Calculated properties

With ωB97X, we obtain for K2NiF4-type Ca₂SiO₄ (+2% biaxial strain in the (100) plane) a computed lowest direct bandgap of 12.15 eV.
With MACE-MPA-0+D3(BJ) (machine-learned potential), we obtain for cubic MgTiIrGa (F4̄3m, No. 216) an atomic volume of 14.6 Å³ per atom.
Calculations on monoclinic RuAl₅ (P2/m, No. 10) with PBEsol yield a θD from elastic constants of 503.5 K.
Calculations on WHfTaC3 (Imm2) with r2SCAN yield a density ρ of 14.30 g cm⁻³, a mean nearest-neighbor separation of 2.220 Å, an a-axis length of 3.158 Å, a unit cell dimension b of 4.484 Å, a lattice parameter c of 9.498 Å and a mean distance d_avg of the 6 nearest atoms from the W site of 2.230 Å.
With SevenNet-l3i5 (machine-learned potential), we obtain for SC16 GaAs (+3% uniaxial strain along [001], other dimensions held) a strain energy of 5.626 meV per atom and a tension-positive uniaxial stress of 2.692 GPa.
Calculations on GaN (P63/mmc) with WC (remark: doubtful: it includes the strain energy of another functional's geometry) yield a relative energy vs. the wurtzite polymorph of 576.8 meV per atom.
With r2SCAN, we obtain for V4PdSi5 (P4/mmm) a near-Fermi-level density of states (DOS, window half-width ≈ 0.2 eV) of 0.847 states/eV per atom.
With r2SCAN, we obtain for In3Ga5P2As6 (R3m) an effective mass of electrons of 0.04 m_0.
Calculations on triclinic AlZn₂SbSO₅ (P1, No. 1) (on the lattice of ScZn2SbSO5) with r2SCAN yield a computed lowest direct bandgap of 1.031 eV.
Calculations on NaPt2Se3 (R-3m) with PBEsol yield a C13 of 20.48 GPa, a C33 of 34.26 GPa, a C44 of 6.16 GPa, a Poisson's ratio (Hill) of 0.324, a longitudinal wave speed cL in a polycrystal of 2.600 km/s and a transverse elastic wave velocity in the polycrystal of 1.327 km/s.
Calculations on trigonal SrGaAs (P3m1, No. 156) with PBEsol yield an atomic volume of 25.2 Å³ per atom.
Calculations on tetragonal SrAgTeCl (P4/nmm, No. 129) with MGGAC yield an effective mass of electrons of 0.32 m_0.
Calculations on tetragonal ordered Mg₀.₅Hg₀.₅SiSb₂ (I4̄, No. 82) with PBEsol (remark: doubtful: the gap is so narrow that the bands may be inverted) yield an effective mass of electrons of 0.03 m_0.
Calculations on tetragonal Ti₆Au₄InPb (I4/mmm, No. 139) with MACE-MPA-0 (machine-learned potential) yield a ΔEf of -0.23 eV/atom.
With LDA, we obtain for N (P63/mmc) (+3% uniaxial strain along [11-20]) an atomic volume of 18.1 Å³ per atom.
With PBEsol, we obtain for InAl2N3 (Cmc21) a transverse elastic wave velocity in the polycrystal of 4.405 km/s and a θD from elastic constants of 639.9 K.